First-principles data

Within PBEsol on HSE06 geometries, Pt at the Ti position in rutile (TiO₂) (charge +1, spin 1/2, about C1 symmetry, nucleus: Pt with 6 O at 1.90 to 1.99 Å, part of the defect, 1.9 Å from the atom with the most spin) is found to have an atomic spin population (Voronoi partitioning) of 0.290 electrons. Ca at the Si position in 4H-SiC (P6₃mc, #186) (4H polytype, charge 0, spin 1, on the quasi-cubic site of Si, about Cs symmetry, nucleus: Si with 4 C at 1.86 to 1.91 Å, 1.86 Å from the atom with the most spin, mean of 4 alike) was studied in DD-PBE0 on HSE06 geometries, where its atomic spin population (Voronoi partitioning) equals 0.005 electrons. A complex of O at the P position and O at the P position in zinc-blende InP (charge +1, spin 1/2, about Cs symmetry, nucleus: In with 1 O at 2.43 Å and 2 P at 2.62 Å, with the most spin) was studied in HSE06 hybrid DFT (remark: this charge is never the stable one), where its atomic spin population (Voronoi partitioning) equals 0.346 electrons, its s-projected spin magnetization within the atom's PAW sphere equals 0.164 electrons and its site-projected net spin of p character (PAW sphere) equals 0.128 electrons. C on O's site next to Nb on Hf's site in monoclinic HfO2 (P21/c) (charge +2, spin 1/2, on the O site with 3 Hf at a mean 2.08 Å, about C1 symmetry, nucleus: Hf with 7 O at 2.02 to 2.24 Å, 3.1 Å from the atom with the most spin) was studied in PBEsol on HSE06 geometries, where its atomic spin population (Voronoi partitioning) equals 0.012 electrons.